Hf4InGaN2 (P-6m2), (11-20) surface, 6.4 Å film; optB88-vdW; workfunction: 3.60 eV
scheelite-type ReNaO4(1 0 1), 9.8 Å thick layer; SCAN (remark: doubtful: it includes the strain energy of another functional's geometry); specific surface energy: 0.24 J/m2
Zn2AgMg (I-4m2); DFT-HSE06; DOS near EF (about ±0.4 eV): 0.208 states/eV per atom
Hg3MgSTe3 (Amm2); DFT-PBEsol; ρ: 6.783 g cm⁻³; avg. NN distance rNN: 2.669 Å; lattice parameter along the a axis: 4.499 Å; b-axis lattice constant: 8.970 Å; cell parameter along the c axis: 12.63 Å; avg. distance from Hg to its 4 NNs: 2.751 Å
Zn4Sc3La (P4/mmm), tantalum substituting for scandium (Ta_Sc) (site 2 of 3), 1/12 substitution; DFT-PBEsol; DOS near EF (about ±0.4 eV): 0.909 states/eV per atom
ZrTa5NiGe2 (Amm2); OFR2; calculated electronic band gap: 0.00 eV
BiFr2F6(10-11) (P-3m1), 7.6 Å thick layer; r²SCAN-L; workfunction: 5.98 eV
CaPd6In6 (C2/m), neutral Pd-on-In antisite (14-fold site), 26-atom cell; DFT-HSE06; DOS near EF (about ±0.4 eV): 0.378 states/eV per atom
Mo2BaK2O8 (R-3m); SCAN+rVV10; calculated widest gap in the density of states around EF: 4.807 eV; calculated gap between the highest occupied and lowest unoccupied levels: 4.807 eV
TaMoN2 (P2); OFR2; DOS near EF (about ±0.4 eV): 0.393 states/eV per atom
V2Ni3 (Cmcm), (100) surface, 19.0 Å film; DFT-PBEsol; calculated electronic band gap: 0.00 eV
RbKBrI (P4/mmm), (110) surface, 3.5 Å film; DFT-PBEsol; electron affinity χ: 1.59 eV
BiCuSr (P4/nmm); DFT-r2SCAN; ΔHf: -0.57 eV atom⁻¹
FeLa2LiO6 (R-3), chromium substituting for iron (Cr_Fe), 1/4 substitution; DFT-HSE06 (remark: not the ground state); calculated widest gap in the density of states around EF: 2.387 eV; calculated gap between the highest occupied and lowest unoccupied levels: 2.387 eV; cell spin magnetic moment: 10 μ_B; largest local spin magnetic moment μ_spin: 2.715 μ_B
chalcopyrite AgAlSe2 (I-42d), Co substituting for Al, 1 in 8; DFT-r2SCAN; cell spin magnetic moment: 3.945 μ_B; largest local spin magnetic moment μ_spin: 2.507 μ_B
Al8PAs5Sb2 (Pm), neutral aluminum self-interstitial (Al_i), supercell size: 48 atoms; DFT-PBEsol (remark: doubtful); cell spin magnetic moment: 0.122 μ_B; largest local spin magnetic moment μ_spin: 0.006 μ_B
SnHf3Se8 (P2/m); rVV10; calculated electronic band gap: 0.00 eV
Ni3Rh (P63/mmc); DFT-PBEsol; DOS near EF (about ±0.2 eV): 1.627 states/eV per atom; spin polarisation near the Fermi level: -61.53 %; largest local spin magnetic moment μ_spin: 0.802 μ_B
Cd2PbSTe2(11-20) (P3m1), 4.7 Å thick layer; DFT-r2SCAN; electron affinity χ: 3.10 eV
TiHf3S8 (R-3m), ultrathin sheet, 1 monolayer; PET-OMat-S+D3(BJ) (machine-learned potential); cleavage energy Ecl: 0.38 J/m2
CrCaO3, (001) thin film, thickness ≈ 8 Å, S substituted for the outermost O; PBEsol+DMFT; largest screened d-shell local moment in the paramagnetic phase: 2.817 μ_B; instantaneous d-shell moment (maximum over sites): 2.994 μ_B
beta-ZrSi (Cmcm), (100) surface, 9.3 Å film; DFT-r2SCAN; avg. NN distance rNN: 2.571 Å; distance between the top and bottom atomic planes of the slab: 7.808 Å; shortest interatomic distance d_min: 2.419 Å
CrPdAs (Pnma); PBEsol+DMFT; calculated electronic band gap: 0.00 eV
W3TaS4Se4 (Cm), chlorine substituting for selenium (Cl_Se) (site 4 of 4), 1/8 substitution; r²SCAN+D3(BJ); DOS near EF (about ±0.4 eV): 0.169 states/eV per atom